Q: What does DFT-HSE06 give for an O vacancy with added 2 H near the interface of amorphous Al2O3 on amorphous SiO2 (0.5 Å into the amorphous SiO2 from interface 1) (remark: one site in one model; a lower state of another sort isn't counted; includes a wider rearrangement of the stack; not checked against measurements)?
A: The energy required to remove 2 H as free atoms, with the charge staying at +2 is 6.40 eV.